Computed values

[DFT (r2SCAN)] Sn3Pd2RhY3(10-10) surface (P-62m), 19.5 Å film: theoretical E_g = 0.00 eV
[WC] SrAl (C2/m): near-Fermi-level density of states (DOS, window half-width ≈ 0.4 eV) = 0.642 states/eV per atom
[rVV10] CuMg5(10-10) surface (P-62m), 13.8 Å film: work function φ = 3.56 eV
[hybrid DFT (HSE06)] Al4Ir2Mn, slab cut parallel to the (0001) plane, about 13 Å thick (on the ordered crystal's own axes): work function φ = 3.99 eV